Simulation summary

DFT-r2SCAN predicts that Y3Ag2Ga4 (C2/m) has a B_0 of 82 GPa.